With r²SCAN+rVV10 with HSE06 band edges, we obtain for Hf-site vanadium in Tl2HfSe3 in #11 (under the most favorable growth conditions for the defect) (remark: further charges may be stable) a ΔEf(q = -1) with the Fermi energy at the VBM of 0.55 eV and a ΔEf(q = -2) with the Fermi energy at the VBM of 0.98 eV. Calculations on a vacancy on the O sublattice in Sn(SeO3)2 in #14 (4e position (0.28, 0.16, 0.2), grown under conditions most conducive to this defect) with r²SCAN with HSE06 band edges yield a ΔEf(q = +2) with the Fermi energy at the VBM of -2.15 eV, a ΔEf(q = +1) with the Fermi energy at the VBM of -0.40 eV, a ΔEf(q = 0) with the Fermi energy at the VBM of 1.69 eV, a ΔEf(q = -1) with the Fermi energy at the VBM of 5.52 eV and a ΔEf(q = -2) with the Fermi energy at the VBM of 9.49 eV. Calculations on a vacancy on the N sublattice in C2H10N2O6P2Zn2 in #14 (in equilibrium with the competing phases the host would decompose into) with r²SCAN+rVV10 with HSE06 band edges yield a ΔEf(q = +1) with the Fermi energy at the VBM of -1.48 eV, a ΔEf(q = 0) with the Fermi energy at the VBM of 2.67 eV and a ΔEf(q = -1) with the Fermi energy at the VBM of 5.86 eV. Calculations on As-site Se in CaGa2As2 in #166 (under the most favorable growth conditions for the defect) with r²SCAN with HSE06 band edges yield a ΔEf(q = +1) with the Fermi energy at the VBM of 1.75 eV, a ΔEf(q = 0) with the Fermi energy at the VBM of 2.13 eV and a ΔEf(q = -1) with the Fermi energy at the VBM of 2.62 eV. Calculations on an As-on-Ga antisite in cubic GaAs (under the most favorable growth conditions for the defect) with r²SCAN with HSE06 band edges yield a ΔEf(q = +2) with the Fermi energy at the VBM of 0.53 eV, a ΔEf(q = +1) with the Fermi energy at the VBM of 0.83 eV, a ΔEf(q = 0) with the Fermi energy at the VBM of 1.56 eV, a ΔEf(q = -1) with the Fermi energy at the VBM of 3.21 eV and a ΔEf(q = -2) with the Fermi energy at the VBM of 5.17 eV. With r²SCAN with HSE06 band edges, we obtain for Ta-site Ti in M-type LuTaO4 in #15 (under the most favorable growth conditions for the defect) a ΔEf(q = +1) with the Fermi energy at the VBM of 0.96 eV, a ΔEf(q = 0) with the Fermi energy at the VBM of 1.55 eV, a ΔEf(q = -1) with the Fermi energy at the VBM of 2.58 eV and a ΔEf(q = -2) with the Fermi energy at the VBM of 7.77 eV. Calculations on In on Cd's site in CdZn3Se4 in Amm2 (in the growth that favours it most) with r²SCAN+rVV10 with HSE06 band edges yield a ΔEf(q = +1) with the Fermi energy at the VBM of -1.23 eV, a ΔEf(q = 0) with the Fermi energy at the VBM of 0.78 eV and a ΔEf(q = -1) with the Fermi energy at the VBM of 3.56 eV. With r²SCAN with HSE06 band edges, we obtain for Zn vacancy in KZn4P3 in R-3m (site 6c at 0 0 0.2, in the growth that favours it most) a ΔEf(q = +2) with the Fermi energy at the VBM of 1.29 eV, a ΔEf(q = 0) with the Fermi energy at the VBM of 0.79 eV and a ΔEf(q = -2) with the Fermi energy at the VBM of 1.39 eV. With r²SCAN with HSE06 band edges, we obtain for Ga-site Si in Ga5P3Se3 in #25 (1a (0, 0, 0), allowed μi giving the lowest defect ΔHf) (remark: further charges may be stable) a ΔEf(q = +1) with the Fermi energy at the VBM of 0.01 eV and a ΔEf(q = -1) with the Fermi energy at the VBM of 3.03 eV. Calculations on a N-on-In antisite in InAl3N4 in #8 (in equilibrium with the competing phases the host would decompose into) with r²SCAN with HSE06 band edges yield a ΔEf(q = +1) with the Fermi energy at the VBM of 4.34 eV, a ΔEf(q = 0) with the Fermi energy at the VBM of 5.99 eV, a ΔEf(q = -1) with the Fermi energy at the VBM of 8.26 eV and a ΔEf(q = -2) with the Fermi energy at the VBM of 12.14 eV. With r²SCAN with HSE06 band edges, we obtain for Sn vacancy in Er3CuSnS7 in P63 (in the growth that favours it most) (remark: further charges may be stable) a ΔEf(q = +2) with the Fermi energy at the VBM of 1.31 eV, a ΔEf(q = 0) with the Fermi energy at the VBM of 2.88 eV, a ΔEf(q = -2) with the Fermi energy at the VBM of 5.39 eV, a ΔEf(q = -3) with the Fermi energy at the VBM of 6.99 eV and a ΔEf(q = -4) with the Fermi energy at the VBM of 8.92 eV. With r²SCAN+rVV10 with HSE06 band edges, we obtain for In-site Sn in In8As7P in #216 (16e position (0.13, 0.13, 0.13), grown under conditions most conducive to this defect) (remark: further charges may be stable) a ΔEf(q = +1) with the Fermi energy at the VBM of -0.55 eV and a ΔEf(q = 0) with the Fermi energy at the VBM of -0.03 eV.